Simulation summary

At the r2SCAN+rVV10 level, a single B adatom on bare TiC(100) shows a distance to the nearest C atom (at the easiest hop's saddle) of 1.45 Å, a height above the clean surface's outermost atom (at the easiest hop's saddle) of 1.25 Å, a Bader charge (at the easiest hop's saddle) of 0.67 e and a magnitude of its Hirshfeld spin moment (at the easiest hop's saddle) of 0.61 μB.